First-principles data

crystal & space group & system & method & remark & result \\
\hline
NaLuGe & F-43m & temperature: 300, grain: 50 & Boltzmann equation in PET-OMat, on a structure that the potential relaxed and DFT didn't & - & share of the lattice thermal conductivity that is tunnelling between modes at 300 K by the Boltzmann equation in a learned potential 1 %; share of the heat-carrying phonons' scattering that is by four-phonon collisions at 300 K by the Boltzmann equation in a learned potential 6 %; free path beyond which half of the heat is carried at 300 K by the Boltzmann equation in a learned potential 271.7 nm; mean lattice thermal conductivity in grains of 50 nm at 300 K by the Boltzmann equation in a learned potential 1.83 W/(m K) \\
Cl$_{4}$O$_{2}$SZr & P$\bar{1}$, #2 & - & r2SCAN+rVV10 & - & energy of formation -1.8 eV/atom \\
LaTeCl & P4/nmm & - & r2SCAN+D4 & without LO-TO splitting & top optical phonon 238 cm-1 \\
potassium germanium iodide (KGeI$_{3}$) & Pna2$_{1}$, #33 & - & r2SCAN+rVV10 & - & calculated least direct gap 1.82 eV \\
ScRhO3 & R-3 & - & r2SCAN+rVV10 & - & energy of formation -2.4 eV/atom \\
cesium trifluoride (CsF$_{3}$) & R$\bar{3}$m, #166 & - & r2SCAN+rVV10 & - & calculated band gap 2.8 eV \\
Sr2Mg15Hg2 & R-3m & - & DFT (r2SCAN) & - & width of the hyperbolic range of photon energy 0.00 eV; chroma C* 0.00; lightness L* 91; redness a* 0.00; yellowness b* 0.00; least plasma energy over polarisations 3.57 eV \\
Ag$_{3}$Pd$_{2}$Ra$_{3}$Tl & P$\bar{6}$2m, #189 & - & DFT (r2SCAN) & - & net moment 0.0 μB/atom \\